Simulation summary

Crystal  Method  Distance to the closest Mo atom at the transition state for the easiest surface hop [Å]  Vertical distance above the clean surface's outermost atom at the saddle of the minimum-barrier hop [Å]  Bader charge at the saddle point of the lowest-barrier hop [e]  Hirshfeld spin moment (absolute value) of the diffusing adatom at the top of the lowest hopping barrier [μ_B]
a single Ir adatom on Mo(110) under 3% of biaxial compression  r2SCAN+rVV10  2.37  1.89  -0.81  0.00